Computed values

crystal; space group; case; functional; remark; result
Si7C5; Pm; -; HISS; -; density of states within about 0.4 eV of the Fermi level 0.113 states/eV per atom
Y2Ge3N4O3; P-421m; -; r²SCAN; -; electron effective mass 0.52 m_e
SrCa2Zn2; I4/mmm; (100) facet, film thickness 7.4 Å; HSE; -; theoretical band gap 0.00 eV
RbKAuSb; P2_1/m; neutral antisite gold on the potassium sublattice, 32-atom supercell, referenced to the pure elements; HSE; doubtful: it includes the strain energy of another functional's geometry; formation energy 0.75 eV
Al7As2Sb5; P1; -; HSEsol; -; "theoretical widest gap near the Fermi level 0.985 eV; theoretical gap between filled and empty levels 0.985 eV"
LiNaPb2BrCl5; P1; -; r²SCAN; -; formation energy -1.61 eV/atom
K3NaP2O6F2; P-3m1; neutral interstitial fluorine, 42-atom supercell, referenced to the pure elements; SevenNet-l3i5 (machine-learned potential); -; formation energy -1.09 eV
Fe2Co3Ni2; -; (100) film, about 8 Å thick (on the ordered crystal's own axes), with Ru for the outermost Fe; LDA; -; theoretical band gap 0.00 eV
Cu2In2SiS6; Cc; neutral antisite indium on the silicon sublattice, 44-atom supercell, referenced to the pure elements; r2SCAN+rVV10; -; formation energy 2.15 eV
BeCd4SSe4; R3m; -; HSE; -; theoretical band gap 1.76 eV
Ba3Pb5Si4O16; Pm; -; GGA-PBEsol; -; formation energy -2.37 eV/atom
CaRhIn4; Pmma; -; v2-sregTM; -; density of states within about 0.4 eV of the Fermi level 0.283 states/eV per atom
In5AlAs6; R3; -; HSE; -; theoretical band gap 0.83 eV
Pt4In; I4/m; -; r2SCAN+SOC; doubtful: it includes the strain energy of another functional's geometry; formation energy -0.26 eV/atom
MnPdCu4; F-43m; magnesium atom occupying a manganese lattice site, substituted fraction x = 1/4; HSE; doubtful: it includes the strain energy of another functional's geometry; substitution energy -0.35 eV
WMoSe2Te2; C2/m; 2D sheet, layer count 1; HSE06+D3; -; theoretical band gap 1.86 eV